First-principles data

At the r2SCAN+U+rVV10 level, Li2Mn(SO4)2·2H2O (space group P21/c) shows an energy above the convex hull of 9 meV per atom and a crystal density of 2.62 g/cm^3.